DFT results

When interstitial W in 4H-SiC (space group P63mc) (4H polytype, charge +3, spin 1/2, about Cs symmetry, nucleus: C with 4 Si at 1.83 to 1.90 Å, 3.94 Å from the atom with the most spin, mean of 2 alike) is calculated with DD-PBE0 on HSE06 geometries, the ¹³C Fermi contact term a is 14.6 MHz, the ¹³C anisotropic hyperfine parameter b (A∥ = a + 2b) is 1.81 MHz and the local spin population from Voronoi analysis is 0.016 electrons.
When substitutional O in carbon (C) (space group Fd-3m, no. 227) (charge -1, spin 1/2, about Cs symmetry, nucleus: C with 4 C at 1.53 to 1.55 Å, 2.34 Å from the atom with the most spin) is calculated with DD-PBE0 on HSE06 geometries, the ¹³C Fermi contact term a is 18.8 MHz, the ¹³C anisotropic hyperfine parameter b (A∥ = a + 2b) is 2.23 MHz and the local spin population from Voronoi analysis is 0.018 electrons.